When the gas-phase dissociative ionization e⁻ + H2S2 → SH⁺ + SH + 2 e⁻ (parent molecule: disulfane) is calculated with PBE0-D3(BJ)//ωB97X-D3(BJ) (remark: not checked against measurements), the thermochemical threshold energy at 0 K is 13.07 eV. When a Ga atom (bonded to 4 O; 3.67 Å from the defect) at interstitial H (charge -1; as a hydroxyl; nearest metals Zn at 2.4 Å, Zn at 2.5 Å, In at 2.6 Å, Zn at 3.0 Å and Ga at 3.4 Å) in non-crystalline InGaZnO4 is calculated with HSE06 on r2SCAN geometries (remark: such values missed their lab check; a learned potential made the glass; metals trap two of the electrons, and in HSE06 such forms are almost never as stable as charge +1), the quadrupole coupling C_Q of ⁷¹Ga is -18.0 MHz. When the V(Si)–Sn(Si) pair in diamond cubic elemental silicon (charge +1, spin 1/2, about C2h symmetry, nucleus: Sn with 6 Si at 2.87 to 2.89 Å, part of the defect, 2.87 Å from the atom with the most spin) is calculated with DD-PBE0 on HSE06 geometries (remark: sensitive to the k-mesh), the net spin on the atom (in its Voronoi cell) is 0.000 electrons. When a vacuum-separated HfO2 (011) slab containing 8 cation planes and constructed from the non-centrosymmetric orthorhombic structure (space group Pca2_1) (slab at -3% equibiaxial strain, polar axis along [001], coverage of 1 OH⁻ (positive face) and 1 H⁺ (negative face) per 35 Å²) is calculated with r2SCAN+rVV10 (remark: the same calculation in HSE06 missed its lab check; it may have no barrier to the lower form; sensitive to the arrangement of H; only metastable; the k-mesh can miss a band edge), the ionisation energy (from the bulk band edge, polarization's positive face) is 7.20 eV and the ionisation energy (from the bulk band edge, polarization's negative face) is 6.52 eV. When an isolated neutral N–Te atom pair (lowest electronic state located, positive if the negative end points away from Te) is calculated with scalar-relativistic r2SCAN, the dipole moment (1 Å apart) is -1.17 D, the dipole moment (1.1 Å apart) is 0.88 D, the dipole moment (1.2 Å apart) is 1.63 D, the dipole moment (1.3 Å apart) is 2.12 D, the dipole moment (1.4 Å apart) is 2.44 D and the dipole moment (1.5 Å apart) is 2.63 D. When the reaction [C5H9O2]* + Mo(CO)6 → [C5H9O2]Mo(CO)5* + CO at a full inhibitor layer of pivalic acid (bound by tBuCOOH + OH* → C5H9O2* + H2O; 2.8 per nm²), less one molecule per cell, on amorphous SiO2 with 4.1 OH/nm² (1.45 nm² supercell) is calculated with optB88-vdW//r2SCAN+rVV10 (remark: not checked against measurements; an unconfirmed saddle; one patch of a glass that a learned potential made; the slab has a lower form), the transition-state energy (relative to the separated reactants) is 0.43 eV and the activation barrier (from the adsorbed state) is 1.35 eV. We ran ωB97M-V/SMD//B3LYP-D4 on the aqueous reaction Si(OH)2F-NHSiH3 + HF2⁻ (Si–N scission, SiN_x cluster model) (plus 3 explicit H2O, etchant conc. 1 M, proceeding associatively) (remark: this method missed its lab check; the change with temperature is unreliable; ωB97M-V's Si-N barriers are far below those from measured etch rates) and found that its Gibbs energy barrier at 80 °C (largest rise from the reactants or any minimum reached first) is 47.4 kJ/mol and its log10 of the Eyring rate per bond in s⁻¹ (80 °C, 1 mol/L of etchant) is 5.9. When an O atom (bonded to 2 In and 1 Zn; 3.31 Å from the defect) at interstitial H (charge -1; as a hydroxyl; nearest metals In at 2.6 Å, Zn at 2.7 Å, In at 2.7 Å, In at 2.7 Å and In at 2.8 Å) in amorphous mixed oxide of indium, gallium and zinc in the atomic proportions 2:1:2 is calculated with r2SCAN (remark: such values missed their lab check; a learned potential made the glass; it may ionize in a larger cell; metals trap two of the electrons, and in HSE06 such forms are almost never as stable as charge +1; includes a lasting rearrangement of the glass), the quadrupole coupling C_Q of ¹⁷O is 4.23 MHz and the field-gradient asymmetry η is 0.66.